Calculated properties

[PBE+D2] NbMo3S8 (space group P-6m2): DOS within ~0.4 eV of EF = 0.189 states/eV per atom
[PET-OMat-S (machine-learned potential)] ordered CuBr0.5I0.5 (space group R3m): bulk elastic modulus = 41 GPa
[AM05] ordered Sn0.5Si0.25Ge0.25O2 (space group Pmmm), +1% biaxial strain in the (001) plane: atomic volume = 11.0 Å^3/atom
[HSE] LaLuSc2O6 (space group I-42m): computed band-gap energy = 4.88 eV
[BLYP] ScBiGa2O6 (space group R3): bulk elastic modulus = 103 GPa
[LDA] Sn2Ge5Si5 (space group P3m1), +3% uniaxial strain along [11-20], other dimensions held: strain-induced change in total energy = 8.392 meV atom⁻¹, σ_uniaxial (tensile > 0) = 3.992 GPa
[GGA-PBE] anatase-type ZrO2: effective mass of electrons = 0.64 m0
[PET-OMat-S (machine-learned potential)] Sc4In2AlN7 (space group R3m), +0.75% uniaxial strain along [0001]: atomic volume = 11.6 Å^3/atom